Simulation summary

At the PBEsol level, Cd2PtAg [P4/mmm] (remark: without LO-TO splitting) shows a highest optical phonon frequency at Γ of 174 1/cm.
At the r2SCAN level, ZnGa4P4S [R3m] (+1.5% biaxial strain in (11-20), no Poisson relaxation) (remark: without LO-TO splitting) shows a highest optical phonon frequency at Γ of 372 1/cm.
According to HSE06, V3IrGeSi3 [R3] (remark: without LO-TO splitting) has a highest optical phonon frequency at Γ of 442 1/cm.
At the r2SCAN level, Zn2PBr [I-42d] (-0.5% axial strain in the [001] direction) (remark: without LO-TO splitting) shows a highest optical phonon frequency at Γ of 413 1/cm.
According to PET-MAD-S 1.6 (machine-learned potential), TiMo2Ru [Immm] (remark: without LO-TO splitting) has a highest optical phonon frequency at Γ of 255 1/cm.
According to HSE06, CsRb2Br3 [P-3m1] (remark: without LO-TO splitting) has a highest optical phonon frequency at Γ of 103 1/cm.
At the r2SCAN level, ordered In0.5Ga1.5NAs [P3m1] (remark: without LO-TO splitting) shows a highest optical phonon frequency at Γ of 608 1/cm.
According to r2SCAN, L10 NiFe (-1.5% axial strain in the [100] direction) (remark: without LO-TO splitting) has a highest optical phonon frequency at Γ of 307 1/cm.
At the HISS level, Ni3Sn [I4/mmm] (-3% isotropic strain within the (110) plane) (remark: without LO-TO splitting) shows a highest optical phonon frequency at Γ of 278 1/cm.
At the r2SCAN level, HfTiMnNi [P4mm] (remark: without LO-TO splitting) shows a highest optical phonon frequency at Γ of 317 1/cm.
At the rev-vdW-DF2 level, Pb4CGe3 [P-4m2] (-1.5% biaxial strain in the (001) plane) (remark: without LO-TO splitting) shows a highest optical phonon frequency at Γ of 366 1/cm.
At the PBEsol level, NaLiAgP [F-43m] (remark: without LO-TO splitting) shows a highest optical phonon frequency at Γ of 289 1/cm.
At the HSE06+D3(BJ) level, ordered GaTe0.25Se0.25S0.5 [Cm] (-1% isotropic strain within the (100) plane) (remark: without LO-TO splitting) shows a highest optical phonon frequency at Γ of 359 1/cm.
At the PET-MAD-S 1.6 (machine-learned potential) level, Nb4Ru [I4/m] (remark: without LO-TO splitting) shows a highest optical phonon frequency at Γ of 222 1/cm.
According to LDA, ordered Si0.5Ge0.5Cl2 [Pmn21] (+3% isotropic strain within the (100) plane) (remark: without LO-TO splitting) has a highest optical phonon frequency at Γ of 606 1/cm.
At the PBEsol level, TiNiCuSi2 [I-4m2] (remark: without LO-TO splitting) shows a highest optical phonon frequency at Γ of 568 1/cm.